{"formula": "C10H12O14Y2", "sg": "P-1", "case": "electrons", "xc": "r2SCAN+SOC", "remark": "The electrons are so heavy that they may hop rather than move in bands, which the calculation assumes", "Seebeck coefficient S at T = 900 K and doping concentration 1e+18 cm⁻³ [μV K⁻¹]": -746, "Seebeck coefficient S at T = 900 K and doping concentration 1e+19 cm⁻³ [μV K⁻¹]": -548, "Seebeck coefficient S at T = 900 K and doping concentration 1e+20 cm⁻³ [μV K⁻¹]": -348, "Seebeck coefficient S at T = 900 K and doping concentration 1e+21 cm⁻³ [μV K⁻¹]": -134}
{"formula": "Au5Sn", "sg": "R32", "xc": "PBEsol+SOC", "intrinsic resistivity at 300 K [micro-ohm cm]": 16.0}